Crystal & Symmetry & Case & Theory & Remark & Result & experiment \\
\hline
PtCuS$_2$ & Pmna, orthorhombic & - & PBEsol+DMFT & doubtful: differences from other cells or methods may come from unequal k-meshes, smearings or other settings & maximum equal-time d-shell moment 0.477 μ_B; ratio of the quasiparticle effective mass to the band mass 1.017 & - \\
TiW$_2$RuN$_4$ & P$\bar{3}$m1, trigonal & - & PBEsol & - & mean atomic volume 9.8 Å^3/atom & - \\
monoclinic tungsten diphosphide & - & -1.5% (100) biaxial strain & LDA & - & DOS within ~0.2 eV of E$_F$ 0.297 states/eV per atom & - \\
lanthanum diselenide (LaSe$_2$) & Immm, orthorhombic & - & MACE-MPA-0 (machine-learned potential) & - & mean atomic volume 29.6 Å^3/atom & - \\
bismuth selenoiodide (BiSeI) & P6$_3$mc, hexagonal & - & optB86b-vdW & - & harmonic average of the effective mass of holes over crystal directions 0.962 m_e & - \\
Zn3Si & Cmmm & - & WC & - & DOS within ~0.2 eV of E$_F$ 0.278 states/eV per atom; mean Fermi speed 13.23 10⁵ m/s & - \\
ordered Ge$_{0.5}$Si$_{2.5}$C & Amm2, orthorhombic & under an applied pressure of 3 GPa & LDA & - & mean atomic volume 14.5 Å^3/atom & - \\
Mg$_3$Pb$_2$HgS$_6$ & P3m1, trigonal & - & r²SCAN+rVV10 & - & formation energy per atom -1.02 eV/atom & - \\
magnesium metagermanate (MgGeO$_3$) & R32, rhombohedral & - & PET-OMat-S (machine-learned potential) & - & elastic constant C$_{44}$ 88.72 GPa; Poisson's ratio from the Hill-averaged bulk and shear moduli 0.269; polycrystalline longitudinal sound velocity 7.791 km s⁻¹; transverse elastic wave velocity in the polycrystal 4.381 km s⁻¹; Debye temperature from elastic constants 673.1 K & MgGeO3 (ilmenite structure, R-3): longitudinal speed of sound = 7.97 km/s (polycrystal), transverse speed of sound = 4.21 km/s (polycrystal) \\
KSiO$_2$H & Cmcm, orthorhombic & - & SevenNet-0 (machine-learned potential) & doubtful: it relaxed to a cell whose proportions differ from the given one's by over 8% & formation energy per atom -1.48 eV/atom & - \\
Y2TiRh3 & P4/mmm & - & r2SCAN & - & DOS within ~0.2 eV of E$_F$ 0.600 states/eV per atom; Drude ħω_p (rms average over x, y and z) 3.880 eV; bare in-plane plasma frequency ω$_p$,ab 3.675 eV; c-axis Drude plasma frequency 4.261 eV; ρ$_{0λ}$ averaged over transport directions 13.84 10⁻¹⁶ Ω m²; ρλ perpendicular to the c-axis 15.09 10⁻¹⁶ Ω m² & - \\
RbCsSc$_2$S$_4$ & P$\bar{6}$m2, hexagonal & - & WC & - & effective mass of electrons 0.58 m_e & - \\
FePd2Cu & P4/mmm & +0.75% uniaxial strain along [001] & PBEsol & without LO-TO splitting & highest optical phonon frequency at Γ 254 cm-1 & - \\
cubic cobalt monogermanide & - & - & r2SCAN & - & lowest q = 0 optical phonon frequency ν$_{opt}$ (minus sign if imaginary) 143.5 cm-1 & - \\
ordered Al$_{0.5}$Ga$_{0.5}$N & P3m1, trigonal & 2/2 SL & DD-RSH-CAM & - & calculated E$_g$ 4.85 eV & - \\
MgTlO$_6$Br & P312, trigonal & - & r2SCAN & - & ρ$_{calc}$ 6.479 g cm⁻³; mean distance to the closest neighbouring atom 1.874 Å; lattice constant a 5.068 Å; unit-cell parameter c 4.662 Å; average nearest-neighbor distance at the 6-coordinate Br site 1.795 Å & - \\
Ti$_2$InAlC & P4/mmm, tetragonal & - & PET-OMAD-S (machine-learned potential) & - & mean atomic volume 14.5 Å^3/atom & - \\
TlAlNAs & R3m & - & PET-OMat-S (machine-learned potential) & - & K$_0$ 61 GPa & - \\
Cd3ZnSe4 & I-42m & - & HSE06 & - & lowest q = 0 optical phonon frequency ν$_{opt}$ (minus sign if imaginary) 50.15 cm-1 & - \\
Pb4SSeTe2 & Pmm2 & - & LC-ωPBE & - & mean atomic volume 30.6 Å^3/atom & - \\
GaAl2BP4 & R3m & -2.4% biaxial strain in the (0001) plane & rev-vdW-DF2 & - & calculated E$_g$ 0.81 eV & - \\
GaAl$_6$P$_7$ & R3m, rhombohedral & - & PBEsol+D3(BJ) & - & formation energy per atom -0.49 eV/atom & - \\
YAgSeTe & R$\bar{3}$m, rhombohedral & - & PBEsol & without LO-TO splitting & highest optical phonon frequency at Γ 199 cm-1 & - \\
Zr$_2$TiNb$_6$ & Fmmm, orthorhombic & under an applied pressure of 3 GPa & r²SCAN+D3(BJ) & - & DOS within ~0.2 eV of E$_F$ 1.478 states/eV per atom & - \\